Calculated properties

Pt-In-Bi compound Pt3In2Bi (Cmcm)
functional: DFT-r2SCAN
occupation n_5d per Pt atom: 9.0
EF-referenced center of mass of the occupied Pt 5d partial DOS: -3.33 eV
occupation n_5s per In atom: 1.2
EF-referenced center of mass of the occupied In 5s partial DOS: -5.78 eV
occupation n_5p per In atom: 1.9
EF-referenced center of mass of the occupied In 5p partial DOS: -3.63 eV

RuCuZnAl (Pmmm)
functional: DFT-r2SCAN
occupation n_4d per Ru atom: 7.9
EF-referenced center of mass of the occupied Ru 4d partial DOS: -2.58 eV
occupation n_3d per Cu atom: 9.7
EF-referenced center of mass of the occupied Cu 3d partial DOS: -3.78 eV
occupation n_3d per Zn atom: 9.9
EF-referenced center of mass of the occupied Zn 3d partial DOS: -7.66 eV

CsAuBrCl2 (I4/mmm)
functional: r²SCAN+rVV10
occupation n_3p per Cl atom: 5.5
occupied Cl 3p band center relative to the valence band maximum: -2.76 eV

magnesium manganese titanium sulfide Mg2MnTi2S6 (C2/m)
functional: DFT-r2SCAN
occupation n_3d per Mn atom: 5.3
EF-referenced center of mass of the occupied Mn 3d partial DOS: -3.40 eV
occupation n_3d per Ti atom: 2.7
EF-referenced center of mass of the occupied Ti 3d partial DOS: -3.05 eV
occupation n_3p per S atom: 5.0
EF-referenced center of mass of the occupied S 3p partial DOS: -4.08 eV